First-principles data

According to r2SCAN meta-GGA, Sr3Nb2CS4 in P63/mmc, #194 has a magnetic moment of 0.00 μB/atom.
At the r2SCAN meta-GGA level, TcAu2Tl5 in C2/m shows a magnetic moment of 0.00 μB/atom.